| compound | symmetry | method | E_form [eV per atom] | lab value |
|---|---|---|---|---|
| Sc₂Ti₃CuSn₃ | P6₃/mcm | PBE | -0.39 | - |
| TlTaO₃ | Ima2 | r2SCAN | -2.48 | - |
| CsHgGaSn | Pnma | r2SCAN | -0.18 | - |
| SrAlPbH | P4/nmm | r²SCANh | -0.44 | - |
| Ba₂Cd(BO₃)₂ | C2/m | r2SCAN | -2.69 | - |
| FeZn | P4/mmm | r2SCAN | -0.01 | - |
| BaLa₂F₈ | C2/m | HSE06 | -4.25 | - |
| K₂Zr(BO₃)₂ | R3̄m | r²SCAN+rVV10 | -2.89 | - |
| TiZn₂ | P6/mmm | r2SCAN | -0.24 | - |
| barium aluminate | P6₃22 | PBE | -3.03 | BaAl2O4 (P63): formation enthalpy = -2327.6 kJ/mol (298 K) |
| VNiSi | Pnma | r2SCAN | -0.62 | - |
| cesium sulfate | C2/m | PBE | -1.85 | Cs2SO4 (Pnma): formation enthalpy = -339.4 kcal/mol (298 K) |
| YbClF | P4/nmm | r2SCAN | -3.38 | - |
| potassium hexachlorohafnate | R3̄ | r2SCAN | -2.26 | K2HfCl6 (Fm-3m): formation enthalpy = -1957 kJ/mol, or -2.254 eV/atom (298 K) |
| USbS | I4/mmm | r²SCAN+rVV10 | -1.26 | - |
| RaMnSbAs | P4/nmm | r2SCAN | -0.86 | - |